Calculated properties

reaction Mo(CH2CHCH2)Cp(CO)2* → Mo(CH2CCH2)Cp(CO)2* + H* on Mo(321) precovered with 6.6 CO per nm², slab cell with a surface area of 1.67 nm²
functional: rev-vdW-DF2
remark: this method missed its lab check on clean surfaces' barriers; the barrier may be far too high, as the path may not begin at the reactant's lowest pose; any barrier to entering the layer is left out
energy of the transition state relative to the gas-phase reactant: -3.00 eV

bond scission of adsorbed SiH2F2 that gives SiH2F* and F* on iridium (100)
functional: r2SCAN+rVV10//rev-vdW-DF2
remark: the same calculation in rev-vdW-DF2 missed its lab check; it probably has a faster way to split; only an estimate, as no saddle converged; a reactant or product has no intact minimum
energy of the transition state relative to the gas-phase reactant: -0.39 eV